With r²SCAN+rVV10 shifted to the HSE06 gap, we obtain for C24H30N6O6S2 [P-1] a RI (long-wavelength limit) of 1.80, an optical dielectric constant of 3.25, a real part of the complex refractive index at 589 nm of 1.89, a long-wavelength Δn of 0.364, a birefringence at 589 nm of 0.475 and an Abbe no. of 8.5. Calculations on KMgNiAtO6 [P312, trigonal] with r²SCAN+U yield a first-neighbor distance r(At–O) of 2.01 Å, a first-neighbor distance r(Mg–O) of 2.09 Å, a first-neighbor distance r(Ni–O) of 2.09 Å and a first-neighbor distance r(K–O) of 2.85 Å. With r²SCAN+U, we obtain for K3CuCd2F9 [C2/m, monoclinic] a mean K Bader volume of 19.5 Å³, a mean Cu Bader volume of 8.7 Å³, a mean Cd Bader volume of 13.7 Å³ and a mean F Bader volume of 15.0 Å³. With HSE06 hybrid DFT, we obtain for RbSc(AsO4)F [Pna21] a calculated band gap of 6.28 eV.